DFT results

According to r2SCAN, tetragonal intermetallic Mg4Ag in I4/mmm has a field gradient Vzz (Ag) of 1.23 ×10²¹ V/m² and a field gradient's asymmetry (Ag) of 0.01.
According to r2SCAN, CaPt3Ga2 in P6/mmm has a mean Bader charge (Ca) of 1.49 e, a mean Bader charge (Pt) of -0.90 e and a mean Bader charge (Ga) of 0.60 e.